{"compound": "TiC", "space_group": "Fm-3m", "system": "randomly placed Cl atoms on C sites, 2.9 per 100 lattice sites, or 6% of the C sites", "method": "PBEsol", "density [g/cm3]": 4.98, "relative volume difference from the pristine crystal with the same number of sites (uncertain by 0.5 percentage points or more) [%]": 3.0}